Within GFN1-xTB (tight binding), B5N2P2As [I-4m2] is found to have a mean electron mass of 0.41 electron masses.
Cs2CaCd2S4 [C2/m] was studied in WC, where its mean electron mass equals 0.27 electron masses.